Simulation summary

r2SCAN meta-GGA predicts that the Ba-La-Rh compound BaLaRh4 (F-43m, no. 216) has a phonon energy ħω below which 50% of the resistivity ρ(77 K) arises of 11 meV. r2SCAN meta-GGA gives ScAl3 (R-3m) a phonon energy ħω below which 50% of the resistivity ρ(77 K) arises of 21 meV. r2SCAN meta-GGA predicts that Sc3AsS2 (Immm) has a phonon energy ħω below which 50% of the resistivity ρ(77 K) arises of 19 meV. DFT (PBEsol) predicts that the Rh-Ga compound Rh2Ga9 (Pc, no. 7) has a phonon energy ħω below which 50% of the resistivity ρ(77 K) arises of 9.0 meV. r2SCAN meta-GGA gives CaC2-type LuC2 (I4/mmm, no. 139) a phonon energy ħω below which 50% of the resistivity ρ(77 K) arises of 10 meV. r2SCAN meta-GGA predicts that MgAg4Al (Amm2) has a phonon energy ħω below which 50% of the resistivity ρ(77 K) arises of 9.3 meV. r2SCAN meta-GGA gives ScNi4Sn (F-43m) a phonon energy ħω below which 50% of the resistivity ρ(77 K) arises of 10 meV. r2SCAN meta-GGA predicts that half-Heusler MgNiBi has a phonon energy ħω below which 50% of the resistivity ρ(77 K) arises of 12 meV. PBEsol with spin–orbit coupling predicts that the Ti-Ni-Ir-Zn compound TiNiIrZn (I-4m2, no. 119) has a phonon energy ħω below which 50% of the resistivity ρ(77 K) arises of 12 meV. r2SCAN meta-GGA predicts that DyRh2Si2 (dysprosium rhodium silicide) (I4/mmm, no. 139) has a phonon energy ħω below which 50% of the resistivity ρ(77 K) arises of 13 meV. r2SCAN meta-GGA gives PrNi2B2C (I4/mmm) a phonon energy ħω below which 50% of the resistivity ρ(77 K) arises of 16 meV. r2SCAN meta-GGA gives the La-Rh-Ga compound LaRh2Ga2 (P4/nmm, no. 129) a phonon energy ħω below which 50% of the resistivity ρ(77 K) arises of 5.0 meV. PBEsol with spin–orbit coupling predicts that ThSi (thorium silicide) (Pnma, no. 62) has a phonon energy ħω below which 50% of the resistivity ρ(77 K) arises of 11 meV. r2SCAN meta-GGA predicts that Y4GaGe3 (Pmm2) has a phonon energy ħω below which 50% of the resistivity ρ(77 K) arises of 16 meV. r2SCAN meta-GGA predicts that BaIrAl2 (Cmcm) has a phonon energy ħω below which 50% of the resistivity ρ(77 K) arises of 9.9 meV. PBEsol with spin–orbit coupling predicts that Hf5ZnSb3 (hafnium zinc antimonide) (P6_3/mcm, no. 193) has a phonon energy ħω below which 50% of the resistivity ρ(77 K) arises of 11 meV. PBEsol with spin–orbit coupling gives the Sc-Zr-Bi compound ScZrBi (P4/nmm, no. 129) a phonon energy ħω below which 50% of the resistivity ρ(77 K) arises of 9.8 meV. r2SCAN meta-GGA gives Ti5CN4 (R-3m, no. 166) a phonon energy ħω below which 50% of the resistivity ρ(77 K) arises of 24 meV. PBEsol with spin–orbit coupling predicts that Rh3Te8 (rhodium telluride) (R-3, no. 148) has a phonon energy ħω below which 50% of the resistivity ρ(77 K) arises of 10 meV. r2SCAN meta-GGA gives Cu3Au-type Ni3Sn a phonon energy ħω below which 50% of the resistivity ρ(77 K) arises of 16 meV. r2SCAN meta-GGA predicts that the Ti-Rh compound TiRh3 (Pm-3m, no. 221) has a phonon energy ħω below which 50% of the resistivity ρ(77 K) arises of 20 meV. PBEsol with spin–orbit coupling gives the Y-Pt-Au compound YPt4Au (F-43m, no. 216) a phonon energy ħω below which 50% of the resistivity ρ(77 K) arises of 5.0 meV. PBEsol with spin–orbit coupling predicts that HfTi2O (hafnium titanium oxide) (Cmmm, no. 65) has a phonon energy ħω below which 50% of the resistivity ρ(77 K) arises of 18 meV. r2SCAN meta-GGA gives Ti2Nb2C3 (titanium niobium carbide) (C2/m, no. 12) a phonon energy ħω below which 50% of the resistivity ρ(77 K) arises of 22 meV.